Calculated properties

| compound | space group | case | functional | remark | result |
|---|---|---|---|---|---|
| amorphous InGaZnO4 (a-InGaZnO4) | - | H atom (neighbours In at 1.73 Å (which has 3 O), In at 2.08 Å (5 O); nearest O at 2.40 and 2.80 Å) at an O vacancy with one H 3.5 Å away (charge -1; as H on metal; the missing O was bonded to 3 In and 1 Zn; the metals nearest to the vacant site are Zn at 1.5 Å, Zn at 1.7 Å, Zn at 1.8 Å, Zn at 2.4 Å and Zn at 3.2 Å) | HSE06 on r2SCAN geometries | such values missed their lab check, which had only other elements; a learned potential made the glass; metals trap two of the electrons, and in HSE06 such forms are almost never as stable as charge +1; includes a lasting rearrangement of the glass | quadrupolar coupling C_Q(²H) 0.076 MHz; quadrupolar asymmetry parameter ηQ 0.08 |
| Si2CN4 | Aea2 | Co atom occupying a Si lattice site | DFT (r2SCAN) | this charge state isn't settled | cobalt Bader net charge at a total defect charge of +2 1.40 e; cobalt Bader net charge at a total defect charge of +1 1.40 e |
| a-SiOₓ (x = 1.5, Si44O66 model) | - | reaction Si-Si + HCl → Si-Cl + H-Si of one molecule with one Si-Si bond, molecule next to the bond, unreacted, typical Si–Si bond of 2.33 Å (attacked Si: 3 O, 1 Si, leaving Si: 1 O, 3 Si at 104°, 108°, 114° to the bond) | r2SCAN+rVV10 | the glass is a bond-switching model | attacked silicon to leaving silicon distance 2.33 angstrom; Si(attacked)–Cl(molecule) distance 4.44 angstrom; distance d(Cl–H) between the molecule's Cl and the H being transferred 1.28 angstrom; r(leaving Si···transferred H) 5.34 angstrom |
| gas-phase ion-pair formation e⁻ + As(OH)(OiPr)2 → As(OH)(OiPr)⁻ + OiPr⁺ (rearranged) + e⁻ | - | - | PBE0-D3(BJ)//ωB97X-D3(BJ) | not checked against measurements | thermodynamic threshold energy at 0 K 8.12 eV |
| bare AlN(10-10) | - | C atom (bonded to 3 C and Ru; one of 2 alike) of intact adsorbed Ru(EtCp)2, coverage 0.59 per nm² | r2SCAN on r2SCAN+rVV10 geometries | partly dissociated, with a bond stretched by over 18% | ground-state Bader charge of C -0.17 e; Bader atomic charge q(C) in the core-hole final state, hole charge counted -1.22 e; adsorbate's uptake of Bader electrons in response to core ionisation (overstates the charge transfer) 0.24 |
| β-Si3N4 | - | Tc atom occupying a Si lattice site, charge +2, spin 1/2, about Cs symmetry, nucleus: Si with 4 N at 1.71 to 1.79 Å, 3.16 Å from the atom with the most spin | DD-PBE0 on HSE06 geometries | the isotropic part lacks core polarization | isotropic part of the ²⁹Si hyperfine tensor -8.66 MHz; axial spin-dipolar term b of the ²⁹Si A-tensor (A∥ = a_iso + 2b) -1.65 MHz |
| Mo((CH3)3CN)2Cl2 adsorbed on Mo(110) precovered with 11.4 Si per nm² | - | periodic surface cell of 1.75 square nanometres | rev-vdW-DF2 | the surface itself rearranges; an adsorbed state may be short-lived | Bader net charge Q_ads -2.14 e; ΔΦ_ads -0.58 eV; harmonic ν_max of the adsorbate 3049 cm⁻¹ |
| Ga-Zn-O in the amorphous phase (Ga:Zn at. ratio 2:1) | - | O atom (bonded to 3 Ga; 2.47 Å from the defect) at an O vacancy with one H 2.0 Å away (charge -1; as H on metal; the missing O was bonded to 2 Ga and 2 Zn; the metals nearest to the vacant site are Ga at 1.5 Å, Zn at 1.6 Å, Ga at 2.0 Å, Zn at 2.7 Å and Zn at 2.8 Å) | LAK on r2SCAN geometries | such values missed their lab check; a learned potential made the glass; metals trap two of the electrons | C_Q (e²qQ/h) of ¹⁷O 4.76 MHz |
| (2×2) phase of fcc-site O on Ir(111) at 1/4 ML coverage | - | Cl atom (bonded to Mo, and to Ir of the surface; Cl-Mo 2.54 Å, Cl-surface Ir 2.41 Å) of intact adsorbed MoOCl4, surface coverage 0.98 nm⁻² | r2SCAN ΔSCF on r2SCAN+rVV10 geometries | not checked against measurements; at best metastable, as a reacted form is lower | ΔBE(Cl 2p3/2) vs. Cl bonded to Mo in MoOCl4(g) (adsorbate-free surface work function Φ added) -1.99 eV; Cl 2p3/2 BE shift, initial-state part (adsorbate-free surface WF added, reference: Cl bonded to Mo in gas-phase MoOCl4) 0.65 eV; Cl 2p3/2 BE shift due to final-state effects, referenced to Cl bound to Mo in MoOCl4 vapor (WF of the adsorbate-free surface added to the BE) -2.64 eV |
| H interstitial near the interface of pseudomorphic In0.5Ga0.5As with InP(001) | - | 3.1 Å into the In0.5Ga0.5As from interface 1, bonded to 1 As at charge +1, bonded to 1 Ga at charge -1, Fermi level at the VBM of In0.5Ga0.5As, against H2 molecules | hybrid DFT (HSE06) | one site in one model; its depth differs with its charge; not checked against measurements | formation energy for a defect charge of -1 2.18 eV |
| one O atom on free-standing monolayer 1H-WSe2 with two Se vacancies, one in each face and as close as they can be | - | at the transition state for passing through | r2SCAN+rVV10 | bonds of the sheet break open | highest harmonic vibrational frequency of the guest (sheet fixed) 484 cm⁻¹; ω_harm of the guest (2nd highest mode, fixed sheet) 480 cm⁻¹; 3rd-highest guest vibrational wavenumber in the frozen-sheet harmonic approximation, imaginary as negative -185 cm⁻¹ |
| oxidative addition reaction IrCl(CO)3 + HI → IrHClI(CO)3 in the gas phase | - | - | ωB97X-D3(BJ) | the path may end in a higher isomer of the product | Hirshfeld charge at the Ir center of the product 0.12 e |
| CrF3(01-12) at its fivefold site | - | reaction Cr(NMe2)* + F* + Ga(NMe2)3(g) → Cr(NMe2)2* + GaF(NMe2)2(g) at a top Cr atom (originally bonded to 5 F), 1.27 nm² cell | HSE06-D3(BJ)//r2SCAN+rVV10 | not checked against measurements; a ligand is more a radical than an anion; a state may be metastable; another spin state is close in energy; electrons also move or pair; includes a change of distant moments; its electronic state is in doubt | reaction energy of ligand uptake 1.07 eV |
| amorphous In-Zn oxide (In:Zn = 1:3) | - | In atom (bonded to 5 O; 3.69 Å from the defect) (the higher in coupling of 2 such) at an O vacancy with one H 3.9 Å away (charge -1; as H on metal; the missing O was bonded to 1 In and 3 Zn; the metals nearest to the vacant site are Zn at 1.5 Å, Zn at 1.7 Å, Zn at 1.8 Å, Zn at 2.6 Å and Zn at 2.9 Å) | DFT (r2SCAN) | such values missed their lab check, which had only other elements; a learned potential made the glass; metals trap two of the electrons, and in HSE06 such forms are almost never as stable as charge +1 | C_Q (e²qQ/h) of ¹¹⁵In 276 MHz; quadrupolar asymmetry parameter ηQ 0.47 |
| the aqueous cleavage of the Si-O bond of Si(GeH3)3-OH (a cluster model of SiGe) by HF with H3O⁺ | - | 3 further explicit waters, etchant at 1 mol/L, its parts already together, associative path | ωB97M-V/C-PCM//B3LYP-D4 | this method missed its lab check; rough, as its top isn't a saddle | activation free energy at 25 °C (largest rise from the reactants or any earlier minimum) 68.0 kJ/mol; log10 k (Eyring, per bond, k in s⁻¹, 25 °C, 1 M preassociated etchant) 0.9 |
| amorphous 2:3:1 indium-gallium-zinc oxide | - | O atom (bonded to 1 In, 1 Ga and 2 Zn; 2.93 Å from the defect) at an O vacancy with one H 2.5 Å away (charge -1; as H on metal; the missing O was bonded to 2 Ga and 1 Zn; the metals nearest to the vacant site are Ga at 1.4 Å, Zn at 1.6 Å, Ga at 2.9 Å, Ga at 3.4 Å and Zn at 3.4 Å) | LAK on r2SCAN geometries | such values missed their lab check; a learned potential made the glass; metals trap two of the electrons, and in HSE06 such forms are almost never as stable as charge +1 | C_Q (e²qQ/h) of ¹⁷O 1.79 MHz |
| intermediate of the gas-phase reaction Ru(EtCp)(dmpd) + Si(NH2)4 → Ru(dmpd)(NH2) + Si(NH2)3(cyclo[C(CH2CH3)CHCHCHCH]) | - | singlet, with both the old and the new bonds; second reactant: a molecular model of an amino group; surface modeled: silicon nitride; dmpd: 2,4-dimethylpentadienyl | r2SCAN-D4//ωB97X-D3(BJ) | not checked against measurements | ΔH(298 K) relative to separated reactants 145.3 kJ/mol |
| bare NiSi(010), in the setting Pnma, whose b is the shortest axis | - | Co atom (bonded to 3 C, and to 2 Si and 2 Ni of the surface) of intact adsorbed CoCp(CO)2, coverage 0.89 per nm² | r2SCAN+rVV10 | the thin slab distorts; the surface is metastable, as it has a lower form; partly dissociated, with a bond stretched by over 18% | height above the topmost non-hydrogen atom of the adsorbate-free surface 1.3 angstrom |
| SiC | P63mc | Si knock-on, single 81 eV recoil event, 4H structure, one of the nonequivalent lattice sites, 4-fold coordinated by C, 192-atom simulation cell, T = 0 K, initial velocity along [1 -0.61 -0.39 0.7] at 33° to a nearest-neighbor direction, aimed 0.7 Å wide of the Si atom 3.0 Å ahead | r2SCAN molecular dynamics | - | E_kin of the PKA at 3.35 fs 71.17 eV; E_kin of the PKA at 4.82 fs 62.22 eV; E_kin of the PKA at 7.48 fs 50.39 eV; E_kin of the PKA at 11.1 fs 28.33 eV; E_kin of the PKA at 16.73 fs 9.79 eV; E_kin of the PKA at 24.83 fs 2.81 eV |
| Ga-Zn-O in the amorphous phase (Ga:Zn at. ratio 1:1) | - | O atom (bonded to 1 Ga and 3 Zn; 2.83 Å from the defect) at an O vacancy holding one H (charge +1; as H on metal; the missing O was bonded to 2 Ga and 2 Zn; nearest metals Ga at 1.8 Å, Ga at 2.1 Å, Zn at 2.4 Å, Zn at 2.4 Å and Zn at 3.5 Å) | DFT (r2SCAN) | such values missed their lab check; a learned potential made the glass | C_Q (e²qQ/h) of ¹⁷O -2.73 MHz; quadrupolar asymmetry parameter ηQ 0.21 |
| solid Cr(C11H10)(CO)3 (C11H10 has SMILES C1=CC2CC1c1ccccc12) | - | molecular crystal, space group Pna21, 4 formula units per primitive cell | rev-vdW-DF2 | this method missed its lab check on differences between like compounds; melting and decomposition are ignored; this method overstates metal-organics' vapor pressures, on average over tenfold; this functional's sublimation energies depend on the pseudopotentials | log10 VP (Pa, 25 °C) -2.9; log10 VP (Pa, 75 °C) -0.2; log10 VP (Pa, 125 °C) 1.9; log10 VP (Pa, 175 °C) 3.5; temperature giving 1 Torr saturation vapor pressure over the solid 405 K |
| adsorbed Al(CH2CHCH2)(C2H5)2 on Al-terminated NiAl(100) | - | - | optB88-vdW//rev-vdW-DF2 | the same calculation in rev-vdW-DF2 missed its lab check; some starts fell apart, so it may be short-lived | adsorption energy, with more negative values meaning stronger binding -2.89 eV; formation energy E_f with respect to solid aluminum and gaseous CH4 and H2 3.05 eV |
| gaseous Cr(CO)5(SMe2) | - | name: pentacarbonyl(dimethyl sulfide)chromium | G0W0@ωB97X-D3(BJ)//ωB97X-D3(BJ) | not checked against measurements | binding energy of occupied level 19, counted from the highest, with levels of like energy grouped 18.5 eV; binding energy of occupied level 20, counted from the highest, with levels of like energy grouped 19.1 eV; binding energy of occupied level 21, counted from the highest, with levels of like energy grouped 20.6 eV; binding energy of occupied level 22, counted from the highest, with levels of like energy grouped 23.6 eV; binding energy of occupied level 23, counted from the highest, with levels of like energy grouped 25.9 eV; binding energy of occupied level 24, counted from the highest, with levels of like energy grouped 34.2 eV |
| As substituting for the Si of a Si dangling bond back-bonded to two N and one O, near the Si2N2O/Si(001) interface | - | in the amorphous Si2N2O, 3.4 Å away from interface 2 | hybrid DFT (HSE06) | one site in one model; this method missed its lab check | A_iso(75As) of the atom with the highest spin population, q = -1 88.0 MHz |